First-principles data

When solid ruthenium formation via RuF5(g) + 5/3 NH3(g) → Ru(s) + 5/6 N2(g) + 5 HF(g) is calculated with RPBE//rev-vdW-DF2 (remark: this method missed its lab check, putting depositions too far uphill), the electronic reaction energy ΔE$_r$ is -2.82 eV, the reaction free energy at 200 °C with each gas at 1 bar is -4.91 eV, the reaction free energy at 300 °C with each gas at 1 bar is -5.30 eV and the reaction free energy at 400 °C with each gas at 1 bar is -5.70 eV.

We ran RPBE//rev-vdW-DF2 on the reaction Co(iPr-amd)2(g) + 9 H2(g) → Co(s) + 4 HCN(g) + 12 CH4(g) (iPr-amd: N,N'-diisopropylacetamidinate) (remark: this method missed its lab check, putting depositions too far uphill) and found that its electronic reaction energy ΔE$_r$ is -5.64 eV, its reaction free energy at 200 °C with each gas at 1 bar is -10.39 eV, its reaction free energy at 300 °C with each gas at 1 bar is -11.47 eV and its reaction free energy at 400 °C with each gas at 1 bar is -12.50 eV.

We ran rev-vdW-DF2 on the reaction Sc(N(CH3)2)3(g) + 6 [AlH(CH3)2]2(g) → Al3Sc(s) + 9 Al(CH3)3(g) + 3 HCN(g) + 9 H2(g) (remark: this method missed its lab check, putting depositions too far uphill) and found that its electronic reaction energy ΔE$_r$ is 8.81 eV, its reaction free energy at 200 °C with each gas at 1 bar is -2.19 eV, its reaction free energy at 300 °C with each gas at 1 bar is -4.18 eV and its reaction free energy at 400 °C with each gas at 1 bar is -6.18 eV.

We ran optB88-vdW//rev-vdW-DF2 on the reaction 1/2 [RhCl(PF3)2]2(g) + SiHCl3(g) + 3/2 H2(g) → RhSi(s) + 2 PF3(g) + 4 HCl(g) (remark: this method missed its lab check, putting depositions too far uphill) and found that its electronic reaction energy ΔE$_r$ is 2.00 eV, its reaction free energy at 200 °C with each gas at 1 bar is -0.34 eV, its reaction free energy at 300 °C with each gas at 1 bar is -0.79 eV and its reaction free energy at 400 °C with each gas at 1 bar is -1.23 eV.

We ran rev-vdW-DF2 on the reaction 45/13 Al3Ta(s) + Al(CH3CH(CH2)CH3)3(g) → 37/13 Al4C3(s) + 45/13 TaC(s) + 27/2 H2(g) (remark: this method missed its lab check, putting depositions too far uphill) and found that its electronic reaction energy ΔE$_r$ is 0.26 eV, its reaction free energy at 200 °C with each gas at 1 bar is -9.43 eV, its reaction free energy at 300 °C with each gas at 1 bar is -10.81 eV and its reaction free energy at 400 °C with each gas at 1 bar is -12.23 eV.

We ran r²SCAN+rVV10//rev-vdW-DF2 on the net ALD reaction NbCl$_5$(g) + 13/12 Si$_3$H$_8$(g) → NbSi$_2$(s) + 13/3 H$_2$(g) + 5/4 SiCl$_4$(g) (remark: this method missed its lab check, putting depositions too far uphill) and found that its electronic reaction energy ΔE$_r$ is -2.66 eV, its reaction free energy at 200 °C with each gas at 1 bar is -4.28 eV, its reaction free energy at 300 °C with each gas at 1 bar is -4.57 eV and its reaction free energy at 400 °C with each gas at 1 bar is -4.87 eV.

When the reaction IrH(PF3)4(g) + 1/2 CH3OH(g) → Ir(s) + 4 PF3(g) + 1/2 CH4(g) + 1/2 H2O(g) is calculated with RPBE//rev-vdW-DF2 (remark: this method missed its lab check, putting depositions too far uphill), the electronic reaction energy ΔE$_r$ is 1.08 eV, the reaction free energy at 200 °C with each gas at 1 bar is -1.76 eV, the reaction free energy at 300 °C with each gas at 1 bar is -2.30 eV and the reaction free energy at 400 °C with each gas at 1 bar is -2.83 eV.

We ran optB88-vdW//rev-vdW-DF2 on the reaction 1/2 CoSi(s) + Si2Cl6(g) → 1/2 CoSi2(s) + 3/2 SiCl4(g) (remark: not checked against measurements) and found that its electronic reaction energy ΔE$_r$ is -0.13 eV, its reaction free energy at 200 °C with each gas at 1 bar is -0.40 eV, its reaction free energy at 300 °C with each gas at 1 bar is -0.45 eV and its reaction free energy at 400 °C with each gas at 1 bar is -0.49 eV.

When the rhodium film growth reaction RhF$_6$(g) + 3 HCOOH(g) → Rh(s) + 3 CO$_2$(g) + 6 HF(g) is calculated with r²SCAN+rVV10//rev-vdW-DF2 (remark: this method missed its lab check, putting depositions too far uphill), the electronic reaction energy ΔE$_r$ is -7.09 eV, the reaction free energy at 200 °C with each gas at 1 bar is -10.43 eV, the reaction free energy at 300 °C with each gas at 1 bar is -11.08 eV and the reaction free energy at 400 °C with each gas at 1 bar is -11.74 eV.

We ran rev-vdW-DF2 on the reaction TiBr4(g) + 3/2 SiH4(g) → TiSi(s) + 1/2 SiBr2(g) + 3/2 H2(g) + 3 HBr(g) (remark: this method missed its lab check, putting depositions too far uphill) and found that its electronic reaction energy ΔE$_r$ is 3.02 eV, its reaction free energy at 200 °C with each gas at 1 bar is 1.44 eV, its reaction free energy at 300 °C with each gas at 1 bar is 1.14 eV and its reaction free energy at 400 °C with each gas at 1 bar is 0.84 eV.

When the reaction MoH2Cp2(g) + 5 HCHO(g) → Mo(s) + 5 C2H2(g) + 5 CO(g) + 6 H2(g) is calculated with optB88-vdW//rev-vdW-DF2 (remark: this method missed its lab check, putting depositions too far uphill), the electronic reaction energy ΔE$_r$ is 12.21 eV, the reaction free energy at 200 °C with each gas at 1 bar is 3.94 eV, the reaction free energy at 300 °C with each gas at 1 bar is 2.49 eV and the reaction free energy at 400 °C with each gas at 1 bar is 1.03 eV.

We ran r²SCAN+rVV10//rev-vdW-DF2 on the overall reaction WCl$_6$(g) + (5/2) Si$_2$H$_6$(g) = WSi$_2$(s) + 3 SiCl$_2$(g) + (15/2) H$_2$(g) (remark: this method missed its lab check, putting depositions too far uphill) and found that its electronic reaction energy ΔE$_r$ is -0.26 eV, its reaction free energy at 200 °C with each gas at 1 bar is -4.75 eV, its reaction free energy at 300 °C with each gas at 1 bar is -5.60 eV and its reaction free energy at 400 °C with each gas at 1 bar is -6.44 eV.

When the reaction [RuF5]2(g) + 14 SiH2Cl2(g) → Ru2Si3(s) + 5 SiCl2F2(g) + 6 SiHCl3(g) + 11 H2(g) is calculated with RPBE//rev-vdW-DF2 (remark: this method missed its lab check, putting depositions too far uphill), the electronic reaction energy ΔE$_r$ is -21.40 eV, the reaction free energy at 200 °C with each gas at 1 bar is -24.86 eV, the reaction free energy at 300 °C with each gas at 1 bar is -25.49 eV and the reaction free energy at 400 °C with each gas at 1 bar is -26.14 eV.

We ran RPBE//rev-vdW-DF2 on the reaction 1/2 IrAl(s) + AlH(CH3)2(g) → 1/2 IrAl3(s) + 1/4 C(s) + 7/4 CH4(g) (remark: this method missed its lab check, putting depositions too far uphill) and found that its electronic reaction energy ΔE$_r$ is -1.88 eV, its reaction free energy at 200 °C with each gas at 1 bar is -1.88 eV, its reaction free energy at 300 °C with each gas at 1 bar is -1.91 eV and its reaction free energy at 400 °C with each gas at 1 bar is -1.93 eV.

When the reaction 6 Al(CH3CH(CH2)CH3)3(g) + Ru(chd)(CO)3(g) → RuAl6(s) + C6H6(g) + 9 CH3CH(CH3)CH3(g) + 9 CH3C(CH2)CH3(g) + 3 CO(g) + H2(g) (chd: 1,3-cyclohexadiene) is calculated with optB88-vdW//rev-vdW-DF2 (remark: this method missed its lab check, putting depositions too far uphill), the electronic reaction energy ΔE$_r$ is 1.19 eV, the reaction free energy at 200 °C with each gas at 1 bar is -10.89 eV, the reaction free energy at 300 °C with each gas at 1 bar is -13.22 eV and the reaction free energy at 400 °C with each gas at 1 bar is -15.51 eV.

When the reaction Ni(iPr-dad)2(g) + 2 SiH3N(CH3)2(g) → NiSi2(s) + iPr-dad(g) + CH3CHCH2(g) + 5/3 CH2CCH2(g) + 4 HCN(g) + 26/3 H2(g) (iPr-dad: 1,4-diisopropyl-1,4-diazabutadiene) is calculated with rev-vdW-DF2 (remark: this method missed its lab check, putting depositions too far uphill), the electronic reaction energy ΔE$_r$ is 11.38 eV, the reaction free energy at 200 °C with each gas at 1 bar is 0.35 eV, the reaction free energy at 300 °C with each gas at 1 bar is -1.54 eV and the reaction free energy at 400 °C with each gas at 1 bar is -3.46 eV.